Computed values

formula	space group	system	functional	result	measured
Ru3IrO8	Cmmm	-1% biaxial strain in the (010) plane	GFN1-xTB (tight binding)	E(ε) − E(0) 2.183 meV/atom; direction-averaged in-plane stress σip (positive for tension) -3.055 GPa	-
TiTaNbC3	I4mm	+0.8% biaxial strain in the (001) plane	MS2	D(E) averaged from about 0.2 eV below to about 0.2 eV above EF 0.326 states/eV per atom	-
niobium diarsenide	I4/mmm	-	PBE+D3(BJ)	mass per unit volume 8.293 g cm⁻³; avg. NN distance rNN 2.750 Å; lattice parameter a 3.391 Å; c lattice constant 8.454 Å; mean distance between the niobium site and the 8 closest atoms 2.763 Å	NbAs2 (monoclinic, C2/m): density 7.41 g/cm³
AlGaP2	P3m1	at a pressure of 1 GPa	GGA-PBE	lattice parameter a 3.868 Å; c lattice constant 6.364 Å; mass per unit volume 3.196 g cm⁻³; avg. NN distance rNN 2.372 Å; smallest first-neighbour distance of aluminum 2.368 Å; largest Al–ligand distance in the first coordination shell 2.383 Å	-
Al2GaInN4	P-4m2	-	PW91	directional harmonic mean hole mass ⟨1/mh*⟩⁻¹ 0.464 mₑ	-
NiPt2Re	P4/mmm	keeping the FePt2Ni lattice	GGA-PBEsol	avg. NN distance rNN 2.632 Å; mean distance between the rhenium site and the 12 closest atoms 2.653 Å	-
B2NP	C2/m	-	HSE06@PBE	calculated band gap 0.84 eV	-
WGeSi	Cm	ε_[010] = +1%, uniaxial	GGA-PBEsol	calculated band gap 0.00 eV	-
AgHgPd2	C2/m	-	GGA-PBE	Fermi-level density of states 0.497 states/eV per atom	-
TiZrPbCaO6	Pm	under biaxial strain of +1% in the (010) plane	MACE-MPA-0+D3(BJ) (machine-learned potential)	atomic volume 14.1 Å3/atom	-
Cs4P3Cl3	Cm	-	LAK	effective mass of electrons 2.87 mₑ	-
TaNbN2	Imm2	-	GGA-PBEsol	atomic volume 10.6 Å3/atom	-
MoZrLi2O6	R3	-	PET-OMAD-S (machine-learned potential)	atomic volume 10.6 Å3/atom	-
InBN2	Cm	-	vdW-DF-cx	D(E) averaged from about 0.2 eV below to about 0.2 eV above EF 0.032 states/eV per atom	-
NbTa3O10	Amm2	under biaxial strain of +1.6% in the (001) plane	GGA-PBEsol	atomic volume 17.6 Å3/atom	-
half-Heusler TiPtGe	F-43m	-	rSCAN	Voigt–Reuss–Hill shear modulus 75.22 GPa; modulus of elasticity (Hill average) 196.8 GPa; elastic stiffness coefficient c11 226.3 GPa; elastic stiffness coefficient c12 143.4 GPa; elastic stiffness coefficient c44 112.1 GPa	-